According to HSE06 hybrid DFT, KAuZrS3 in P21/m has a theoretical least direct gap of 0.54 eV, a theoretical band gap with spin-orbit coupling of 0.59 eV and a theoretical least direct gap with spin-orbit coupling of 0.61 eV.
At the r2SCAN meta-GGA level, Eu₂Pb in Pnma shows a largest spin moment within a sphere of 7.06 μB and a best other order less best altermagnet of -16 meV per magnetic atom.
At the r²SCAN+rVV10 level, Ca2MgBi2 in Ibam shows a field gradient Vzz (Ca) of 1.45 ×10²¹ V/m², a field gradient's asymmetry (Ca) of 0.71, a quadrupole coupling size (Ca) of 1.44 MHz, a highest NQR line (Ca) of 0.291 MHz, a field gradient Vzz (Mg) of 0.53 ×10²¹ V/m² and a field gradient's asymmetry (Mg) of 0.70.
At the r²SCAN+rVV10 level, Sr₂AgAu₃Bi₄ in P-4m2 shows a plasma frequency of 3.89 eV, a rms Fermi velocity of 7.71 ×10⁵ m/s, a resistivity times mean free path of 26.7 ×10⁻¹⁶ Ω m², a lowest plasma frequency of 2.48 eV, a highest plasma frequency of 4.43 eV and a resistivity times mean free path along best axis of 21.2 ×10⁻¹⁶ Ω m².
According to r²SCAN+rVV10, Ge3Se2I2 in C2/m has a hole mass (along b) of 0.090 m_e, a hole mass (at 7° from [101]) of 0.35 m_e and a hole mass (at 23° from [10−1]) of 0.98 m_e.
According to r2SCAN meta-GGA, La₂AuAl in P4/mmm has an energy of formation of -0.60 eV/atom.
At the HSE06 hybrid DFT level, RuRh₂Pt₃ in P2₁/m shows a theoretical band gap of 0.00 eV.
According to r2SCAN meta-GGA, UOs₂ in P6₃/mmc has a site moments (U) of 1.81 μB.